Calculated properties

Task: estimate the HSE06 on r2SCAN geometries result for an In atom (bonded to 5 O; to 4 O without the defect; 2.67 Å from the defect) at interstitial H (charge -1; as a hydroxyl; nearest metals Zn at 2.5 Å, In at 2.6 Å, In at 2.6 Å, In at 2.7 Å and In at 3.1 Å) in amorphous InZnO_x (In/Zn = 5/1) (remark: such values missed their lab check, which had only other elements; a learned potential made the glass; it may ionize in a larger cell; metals trap two of the electrons, and in HSE06 such forms are almost never as stable as charge +1; includes a lasting rearrangement of the glass).
Answer: nuclear quadrupole interaction constant C_Q(¹¹⁵In) -200 MHz

Task: estimate the HSE06 on r2SCAN geometries result for an In atom (bonded to 5 O at 2.05 to 2.19 Å) in amorphous In2O3 (defect-free, quenched sample 5) (remark: such values missed their lab check, which had only other elements; a learned potential made the glass).
Answer: nuclear quadrupole interaction constant C_Q(¹¹⁵In) 189 MHz

Task: estimate the DFT (r2SCAN) result for an In atom (bonded to 6 O; 3.73 Å from the defect) at an O vacancy (charge +2; the missing O was bonded to 1 In and 2 Zn; nearest metals Zn at 2.0 Å, In at 2.0 Å, Zn at 2.1 Å, Ga at 3.5 Å and In at 3.7 Å) in a-InGaZnO (In:Ga:Zn = 1:2:1) (remark: such values missed their lab check, which had only other elements; a learned potential made the glass; includes a lasting rearrangement of the glass).
Answer: nuclear quadrupole interaction constant C_Q(¹¹⁵In) -132 MHz and EFG asymmetry parameter η 0.58

Task: estimate the LAK on r2SCAN geometries result for an In atom (bonded to 6 O; 3.86 Å from the defect) at interstitial H (charge -1; as H on metal; nearest metals In at 1.8 Å, In at 1.8 Å, In at 3.2 Å, In at 3.5 Å and In at 3.6 Å) in amorphous InZnO_x (In/Zn = 2/1) (remark: such values missed their lab check, which had only other elements; a learned potential made the glass; usually not the lowest form at this charge; includes a lasting rearrangement of the glass).
Answer: nuclear quadrupole interaction constant C_Q(¹¹⁵In) -123 MHz

Q: What does LAK on r2SCAN geometries give for an In atom (bonded to 5 O; 3.40 Å from the defect) at interstitial H (charge +1; as a hydroxyl; nearest metals Zn at 2.5 Å, In at 2.6 Å, In at 2.6 Å, In at 3.3 Å and Zn at 3.4 Å) in amorphous In-Ga-Zn oxide (In:Ga:Zn = 4:1:1) (remark: such values missed their lab check, which had only other elements; a learned potential made the glass)?
A: The nuclear quadrupole interaction constant C_Q(¹¹⁵In) is -198 MHz.

Q: What does HSE06 on r2SCAN geometries give for an In atom (bonded to 5 O and 1 H; to 6 O without the defect; 2.19 Å from the defect) at an O vacancy holding one H (charge -1; as H on metal; the missing O was bonded to 2 In, 1 Ga and 1 Zn; nearest metals In at 2.0 Å, In at 2.2 Å, Zn at 2.5 Å, Ga at 3.0 Å and Zn at 3.1 Å) in a-InGaZnO (In:Ga:Zn = 2:1:3) (remark: such values missed their lab check, which had only other elements; a learned potential made the glass; metals trap two of the electrons, and in HSE06 such forms are almost never as stable as charge +1)?
A: The nuclear quadrupole interaction constant C_Q(¹¹⁵In) is 225 MHz.

Task: estimate the LAK on r2SCAN geometries result for an In atom (bonded to 5 O; to 6 O without the defect; 2.06 Å from the defect) at an O vacancy (charge 0; the missing O was bonded to 2 In and 2 Zn; nearest metals Zn at 1.7 Å, In at 1.8 Å, In at 2.1 Å, Zn at 2.3 Å and Zn at 3.0 Å) in amorphous InZnO_x (In/Zn = 1/1) (remark: such values missed their lab check, which had only other elements; a learned potential made the glass; the sign means little, as η is near 1).
Answer: nuclear quadrupole interaction constant C_Q(¹¹⁵In) -113 MHz

Task: estimate the HSE06 on r2SCAN geometries result for an In atom (bonded to 5 O and 1 H; to 6 O without the defect; 1.91 Å from the defect) at an O vacancy with one H 3.6 Å away (charge -1; as H on metal; the missing O was bonded to 2 In and 1 Zn; the metals nearest to the vacant site are In at 1.6 Å, In at 2.1 Å, In at 2.2 Å, Zn at 2.6 Å and Zn at 3.1 Å) in a-InGaZnO (In:Ga:Zn = 3:1:1) (remark: such values missed their lab check, which had only other elements; a learned potential made the glass; it may ionize in a larger cell; metals trap two of the electrons, and in HSE06 such forms are almost never as stable as charge +1).
Answer: nuclear quadrupole interaction constant C_Q(¹¹⁵In) 299 MHz

Task: estimate the HSE06 on r2SCAN geometries result for an In atom (with a share of the trapped electrons; neighbours O at 2.11, 2.12 and 2.12 Å; nearest metal In at 2.70 Å; 3.25 Å from the defect) at interstitial H (charge -1; as a hydroxyl; nearest metals Ga at 2.4 Å, Ga at 2.5 Å, In at 2.6 Å, Ga at 2.8 Å and In at 3.2 Å) in a-InGaZnO (In:Ga:Zn = 2:3:1) (remark: such values missed their lab check, which had only other elements; a learned potential made the glass; the structure isn't a minimum in HSE06; metals trap two of the electrons, and in HSE06 such forms are almost never as stable as charge +1).
Answer: nuclear quadrupole interaction constant C_Q(¹¹⁵In) -223 MHz and EFG asymmetry parameter η 0.82

Q: What does HSE06 on r2SCAN geometries give for an In atom (bonded to 5 O; 3.75 Å from the defect) at an O vacancy with one H 4.6 Å away (charge +1; as H on metal; the missing O was bonded to 1 In and 3 Zn; the metals nearest to the vacant site are Zn at 1.9 Å, Zn at 2.3 Å, In at 2.6 Å, Zn at 2.9 Å and Ga at 3.2 Å) in InGaZnO₄ quenched into the amorphous state at 270 K ps⁻¹ (remark: such values missed their lab check, which had only other elements; a learned potential made the glass; includes a lasting rearrangement of the glass)?
A: The nuclear quadrupole interaction constant C_Q(¹¹⁵In) is -204 MHz.

Q: What does LAK on r2SCAN geometries give for an In atom (bonded to 6 O; 3.60 Å from the defect) at an O vacancy (charge 0; the missing O was bonded to 2 Ga and 1 Zn; nearest metals Ga at 1.5 Å, Ga at 1.7 Å, Zn at 2.1 Å, Ga at 3.2 Å and In at 3.5 Å) in a-InGaZnO (In:Ga:Zn = 10:1:1) (remark: such values missed their lab check, which had only other elements; a learned potential made the glass; it may ionize in a larger cell; the sign means little, as η is near 1)?
A: The nuclear quadrupole interaction constant C_Q(¹¹⁵In) is -172 MHz.

Task: estimate the DFT (r2SCAN) result for an In atom (bonded to 5 O at 2.06 to 2.21 Å) in a-InGaZnO (In:Ga:Zn = 3:2:1) (defect-free, quenched sample 6) (remark: such values missed their lab check, which had only other elements; a learned potential made the glass).
Answer: nuclear quadrupole interaction constant C_Q(¹¹⁵In) -225 MHz and EFG asymmetry parameter η 0.77

Q: What does HSE06 on r2SCAN geometries give for an In atom (bonded to 6 O at 2.06 to 2.38 Å) in amorphous InGaO_x (In/Ga = 3/1) (defect-free, quenched sample 7) (remark: such values missed their lab check, which had only other elements; a learned potential made the glass)?
A: The nuclear quadrupole interaction constant C_Q(¹¹⁵In) is -318 MHz.

Task: estimate the HSE06 on r2SCAN geometries result for an In atom (bonded to 5 O; to 4 O without the defect; 3.26 Å from the defect) at an O vacancy (charge +2; the missing O was bonded to 1 In and 2 Ga; nearest metals In at 1.9 Å, Ga at 2.0 Å, Ga at 2.6 Å, Ga at 2.7 Å and In at 3.3 Å) in amorphous InGaO_x (In/Ga = 1/5) (remark: such values missed their lab check, which had only other elements; a learned potential made the glass; includes a lasting rearrangement of the glass).
Answer: nuclear quadrupole interaction constant C_Q(¹¹⁵In) -256 MHz

Q: What does HSE06 on r2SCAN geometries give for an In atom (bonded to 6 O at 2.03 to 2.30 Å) in amorphous InZnO_x (In/Zn = 1/3) (defect-free, quenched sample 7) (remark: such values missed their lab check, which had only other elements; a learned potential made the glass)?
A: The nuclear quadrupole interaction constant C_Q(¹¹⁵In) is 214 MHz.

Task: estimate the DFT (r2SCAN) result for an In atom (bonded to 5 O; 3.75 Å from the defect) at an O vacancy (charge 0; the missing O was bonded to 2 In and 2 Ga; nearest metals Ga at 1.3 Å, In at 1.9 Å, In at 2.2 Å, Ga at 2.6 Å and Ga at 3.6 Å) in amorphous In-Ga oxide (In:Ga = 1:1) (remark: such values missed their lab check, which had only other elements; a learned potential made the glass).
Answer: nuclear quadrupole interaction constant C_Q(¹¹⁵In) 364 MHz and EFG asymmetry parameter η 0.46